Relaxed structures from a DFT study of CdS (P63mc); wurtzite structure, in tension along [2-1-10]

They can include metastable forms, forms that only their symmetry keeps from distorting, and reference structures, such as a clean host or a free molecule. Many lattices were held, and may come from another functional.

The crystal (CdS), relaxed in r2SCAN with its tensile strain held at 1% and its other strains free:
{"group": "Cmc2_1", "cell": {"a": 4.203, "b": 7.173, "c": 6.746}, "sites": [["Cd", "4a", 0, 0.3335, 0.9995], ["S", "4a", 0, 0.3309, 0.3775]]}

The crystal (CdS), relaxed in r2SCAN with its tensile strain held at 2.5% and its other strains free:
{"group": "Cmc2_1", "cell": {"a": 4.266, "b": 7.12, "c": 6.722}, "sites": [["Cd", "4a", 0, 0.3336, 0.9986], ["S", "4a", 0, 0.3274, 0.3784]]}

The crystal (CdS), relaxed in r2SCAN with its tensile strain held at 5% and its other strains free:
{"group": "Cmc2_1", "cell": {"a": 4.37, "b": 7.025, "c": 6.675}, "sites": [["Cd", "4a", 0, 0.3341, 0.5028], ["S", "4a", 0, 0.321, 0.1202]]}

The crystal (CdS), relaxed in r2SCAN with its tensile strain held at 7.5% and its other strains free:
{"group": "Cmc2_1", "cell": {"a": 4.474, "b": 6.921, "c": 6.627}, "sites": [["Cd", "4a", 0, 0.3359, 0.9961], ["S", "4a", 0, 0.3128, 0.3809]]}

The crystal (CdS), relaxed in r2SCAN with its tensile strain held at 10% and its other strains free:
{"group": "Cmc2_1", "cell": {"a": 4.578, "b": 6.813, "c": 6.574}, "sites": [["Cd", "4a", 0, 0.3376, 0.5051], ["S", "4a", 0, 0.3049, 0.1179]]}

The crystal (CdS), relaxed in r2SCAN with its tensile strain held at 12.5% and its other strains free:
{"group": "Cmc2_1", "cell": {"a": 4.682, "b": 6.7, "c": 6.515}, "sites": [["Cd", "4a", 0, 0.3398, 0.9939], ["S", "4a", 0, 0.2959, 0.3831]]}

The crystal (CdS), relaxed in r2SCAN with its tensile strain held at 15% and its other strains free:
{"group": "Cmc2_1", "cell": {"a": 4.786, "b": 6.571, "c": 6.454}, "sites": [["Cd", "4a", 0, 0.3416, 0.5069], ["S", "4a", 0, 0.2864, 0.1161]]}

The crystal (CdS), relaxed in r2SCAN with its tensile strain held at 17.5% and its other strains free:
{"group": "Cmc2_1", "cell": {"a": 4.89, "b": 6.42, "c": 6.392}, "sites": [["Cd", "4a", 0, 0.3412, 0.9922], ["S", "4a", 0, 0.2768, 0.3848]]}

The crystal (CdS), relaxed in r2SCAN with its tensile strain held at 16.25% and its other strains free:
{"group": "Cmc2_1", "cell": {"a": 4.838, "b": 6.496, "c": 6.423}, "sites": [["Cd", "4a", 0, 0.3416, 0.5073], ["S", "4a", 0, 0.2815, 0.1157]]}

The crystal (CdS), relaxed in r2SCAN with its tensile strain held at 15.62% and its other strains free:
{"group": "Cmc2_1", "cell": {"a": 4.812, "b": 6.531, "c": 6.439}, "sites": [["Cd", "4a", 0, 0.3412, 0.5071], ["S", "4a", 0, 0.2839, 0.1159]]}

The crystal (CdS), relaxed in r2SCAN with its tensile strain held at 21.25% and its other strains free:
{"group": "Cmc2_1", "cell": {"a": 5.046, "b": 6.084, "c": 6.296}, "sites": [["Cd", "4a", 0, 0.3346, 0.5097], ["S", "4a", 0, 0.2592, 0.1133]]}

The crystal (CdS), relaxed in r2SCAN with its tensile strain held at 20.62% and its other strains free:
{"group": "Cmc2_1", "cell": {"a": 5.02, "b": 6.177, "c": 6.308}, "sites": [["Cd", "4a", 0, 0.3381, 0.5092], ["S", "4a", 0, 0.2629, 0.1138]]}

The crystal (CdS), relaxed in r2SCAN with its tensile strain held at 19.53% and its other strains free:
{"group": "Cmc2_1", "cell": {"a": 4.975, "b": 6.271, "c": 6.337}, "sites": [["Cd", "4a", 0, 0.3399, 0.9913], ["S", "4a", 0, 0.2678, 0.3857]]}

The crystal (CdS), relaxed in r2SCAN with its tensile strain held at 20% and its other strains free:
{"group": "Cmc2_1", "cell": {"a": 4.994, "b": 6.231, "c": 6.326}, "sites": [["Cd", "4a", 0, 0.339, 0.5089], ["S", "4a", 0, 0.2658, 0.1141]]}

The crystal (CdS), relaxed in r2SCAN with its tensile strain held at 19.06% and its other strains free:
{"group": "Cmc2_1", "cell": {"a": 4.955, "b": 6.311, "c": 6.35}, "sites": [["Cd", "4a", 0, 0.1594, 0.0084], ["S", "4a", 0, 0.2301, 0.6146]]}

The crystal (CdS), relaxed in PBEsol with its tensile strain held at 1% and its other strains free:
{"group": "Cmc2_1", "cell": {"a": 4.166, "b": 7.109, "c": 6.695}, "sites": [["Cd", "4a", 0, 0.1666, 0.4997], ["S", "4a", 0, 0.1691, 0.8773]]}

The crystal (CdS), relaxed in PBEsol with its tensile strain held at 2.5% and its other strains free:
{"group": "Cmc2_1", "cell": {"a": 4.228, "b": 7.057, "c": 6.67}, "sites": [["Cd", "4a", 0, 0.1665, 0.4988], ["S", "4a", 0, 0.1725, 0.8782]]}

The crystal (CdS), relaxed in PBEsol with its tensile strain held at 5% and its other strains free:
{"group": "Cmc2_1", "cell": {"a": 4.331, "b": 6.965, "c": 6.623}, "sites": [["Cd", "4a", 0, 0.1655, 0.4974], ["S", "4a", 0, 0.1793, 0.8796]]}

The crystal (CdS), relaxed in PBEsol with its tensile strain held at 7.5% and its other strains free:
{"group": "Cmc2_1", "cell": {"a": 4.434, "b": 6.865, "c": 6.575}, "sites": [["Cd", "4a", 0, 0.1634, 0.0037], ["S", "4a", 0, 0.1873, 0.6193]]}

The crystal (CdS), relaxed in PBEsol with its tensile strain held at 10% and its other strains free:
{"group": "Cmc2_1", "cell": {"a": 4.537, "b": 6.761, "c": 6.521}, "sites": [["Cd", "4a", 0, 0.1614, 0.0049], ["S", "4a", 0, 0.1955, 0.6181]]}

The crystal (CdS), relaxed in PBEsol with its tensile strain held at 12.5% and its other strains free:
{"group": "Cmc2_1", "cell": {"a": 4.64, "b": 6.649, "c": 6.468}, "sites": [["Cd", "4a", 0, 0.1585, 0.0057], ["S", "4a", 0, 0.2051, 0.6173]]}

The crystal (CdS), relaxed in PBEsol with its tensile strain held at 15% and its other strains free:
{"group": "Cmc2_1", "cell": {"a": 4.743, "b": 6.524, "c": 6.408}, "sites": [["Cd", "4a", 0, 0.1562, 0.0062], ["S", "4a", 0, 0.2148, 0.6168]]}

The crystal (CdS), relaxed in PBEsol with its tensile strain held at 17.5% and its other strains free:
{"group": "Cmc2_1", "cell": {"a": 4.846, "b": 6.373, "c": 6.346}, "sites": [["Cd", "4a", 0, 0.1552, 0.007], ["S", "4a", 0, 0.2255, 0.616]]}

The crystal (CdS), relaxed in PBEsol with its tensile strain held at 21.25% and its other strains free:
{"group": "Cmc2_1", "cell": {"a": 5.001, "b": 6.036, "c": 6.259}, "sites": [["Cd", "4a", 0, 0.1598, 0.0081], ["S", "4a", 0, 0.2446, 0.6149]]}

The crystal (CdS), relaxed in PBEsol with its tensile strain held at 20% and its other strains free:
{"group": "Cmc2_1", "cell": {"a": 4.949, "b": 6.182, "c": 6.283}, "sites": [["Cd", "4a", 0, 0.1559, 0.0076], ["S", "4a", 0, 0.2376, 0.6154]]}

The crystal (CdS), relaxed in PBEsol with its tensile strain held at 20.93% and its other strains free:
{"group": "Cmc2_1", "cell": {"a": 4.988, "b": 6.102, "c": 6.258}, "sites": [["Cd", "4a", 0, 0.1571, 0.008], ["S", "4a", 0, 0.2422, 0.615]]}

The crystal (CdS), relaxed in PBEsol with its tensile strain held at 20.32% and its other strains free:
{"group": "Cmc2_1", "cell": {"a": 4.962, "b": 6.156, "c": 6.273}, "sites": [["Cd", "4a", 0, 0.1562, 0.0077], ["S", "4a", 0, 0.2393, 0.6153]]}

The crystal (CdS), relaxed in PBEsol with its tensile strain held at 20.62% and its other strains free:
{"group": "Cmc2_1", "cell": {"a": 4.975, "b": 6.128, "c": 6.271}, "sites": [["Cd", "4a", 0, 0.1568, 0.0077], ["S", "4a", 0, 0.2406, 0.6153]]}

The crystal (CdS), relaxed in PBEsol with its tensile strain held at 19.11% and its other strains free:
{"group": "Cmc2_1", "cell": {"a": 4.913, "b": 6.24, "c": 6.307}, "sites": [["Cd", "4a", 0, 0.1551, 0.007], ["S", "4a", 0, 0.2346, 0.616]]}

The crystal (CdS), relaxed in RPBE with its tensile strain held at 1% and its other strains free:
{"group": "Cmc2_1", "cell": {"a": 4.297, "b": 7.336, "c": 6.905}, "sites": [["Cd", "4a", 0, 0.3337, 0.9997], ["S", "4a", 0, 0.3311, 0.3773]]}

The crystal (CdS), relaxed in RPBE with its tensile strain held at 2.5% and its other strains free:
{"group": "Cmc2_1", "cell": {"a": 4.361, "b": 7.287, "c": 6.881}, "sites": [["Cd", "4a", 0, 0.1661, 0.001], ["S", "4a", 0, 0.1721, 0.622]]}

The crystal (CdS), relaxed in RPBE with its tensile strain held at 5% and its other strains free:
{"group": "Cmc2_1", "cell": {"a": 4.467, "b": 7.205, "c": 6.84}, "sites": [["Cd", "4a", 0, 0.3346, 0.9978], ["S", "4a", 0, 0.3225, 0.3792]]}

The crystal (CdS), relaxed in RPBE with its tensile strain held at 7.5% and its other strains free:
{"group": "Cmc2_1", "cell": {"a": 4.573, "b": 7.12, "c": 6.797}, "sites": [["Cd", "4a", 0, 0.1639, 0.0031], ["S", "4a", 0, 0.1835, 0.6199]]}

The crystal (CdS), relaxed in RPBE with its tensile strain held at 10% and its other strains free:
{"group": "Cmc2_1", "cell": {"a": 4.68, "b": 7.03, "c": 6.753}, "sites": [["Cd", "4a", 0, 0.1619, 0.0037], ["S", "4a", 0, 0.19, 0.6193]]}

The crystal (CdS), relaxed in RPBE with its tensile strain held at 12.5% and its other strains free:
{"group": "Cmc2_1", "cell": {"a": 4.786, "b": 6.94, "c": 6.707}, "sites": [["Cd", "4a", 0, 0.1597, 0.0042], ["S", "4a", 0, 0.1966, 0.6188]]}

The crystal (CdS), relaxed in RPBE with its tensile strain held at 15% and its other strains free:
{"group": "Cmc2_1", "cell": {"a": 4.892, "b": 6.847, "c": 6.662}, "sites": [["Cd", "4a", 0, 0.1571, 0.0044], ["S", "4a", 0, 0.2035, 0.6186]]}

The crystal (CdS), relaxed in RPBE with its tensile strain held at 17.5% and its other strains free:
{"group": "Cmc2_1", "cell": {"a": 4.999, "b": 6.75, "c": 6.618}, "sites": [["Cd", "4a", 0, 0.3454, 0.9957], ["S", "4a", 0, 0.2895, 0.3813]]}

The crystal (CdS), relaxed in RPBE with its tensile strain held at 20% and its other strains free:
{"group": "Cmc2_1", "cell": {"a": 5.105, "b": 6.649, "c": 6.578}, "sites": [["Cd", "4a", 0, 0.1522, 0.0041], ["S", "4a", 0, 0.2174, 0.6189]]}

The crystal (CdS), relaxed in RPBE with its tensile strain held at 22.5% and its other strains free:
{"group": "Cmc2_1", "cell": {"a": 5.212, "b": 6.541, "c": 6.541}, "sites": [["Cd", "4a", 0, 0.1498, 0.0036], ["S", "4a", 0, 0.2247, 0.6194]]}

The crystal (CdS), relaxed in RPBE with its tensile strain held at 27.5% and its other strains free:
{"group": "Cmc2_1", "cell": {"a": 5.424, "b": 6.302, "c": 6.493}, "sites": [["Cd", "4a", 0, 0.3538, 0.9982], ["S", "4a", 0, 0.2607, 0.3788]]}

The crystal (CdS), relaxed in RPBE with its tensile strain held at 25% and its other strains free:
{"group": "Cmc2_1", "cell": {"a": 5.318, "b": 6.428, "c": 6.519}, "sites": [["Cd", "4a", 0, 0.148, 0.0027], ["S", "4a", 0, 0.2315, 0.6203]]}
